Within PBEsol, a neutral Ru antisite on the Ir site (RuIr) (site 2 of 2) in Ir3RuO8 (Immm, #71) (24-atom cell, chemical potentials of the pure elements) is found to have a formation energy of -0.8 eV. Within MACE-MPA-0 (machine-learned potential), a neutral Zr vacancy defect (VZr) in Al2GaZr (P4/mmm, #123) (32-atom cell, chemical potentials of the pure elements) is found to have a formation energy of 1.8 eV.